DFT results

* orthorhombic Na₄TiSe₄ [No. 62], gap: HSE06: the Bethe-Salpeter equation (on r2SCAN's bands, from HSE06's gap) first bright exciton energy (based on the HSE06 gap) 2.17 eV
* α-Li₃N, gap: HSE06: the Bethe-Salpeter equation (on r2SCAN's bands, from HSE06's gap) first bright exciton energy (based on the HSE06 gap) 2.05 eV
* tetragonal Cs₃BiBr₆ [No. 84], gap: HSE06: the Bethe-Salpeter equation (on r2SCAN's bands, from HSE06's gap) first bright exciton energy (based on the HSE06 gap) 3.24 eV
* elpasolite Cs₂KAlF₆, gap: HSE06: the Bethe-Salpeter equation (on r2SCAN's bands, from HSE06's gap) first bright exciton energy (based on the HSE06 gap) 8.06 eV
* double perovskite Ba₂MgMoO₆, gap: HSE06: the Bethe-Salpeter equation (on r2SCAN's bands, from HSE06's gap) first bright exciton energy (based on the HSE06 gap) 3.11 eV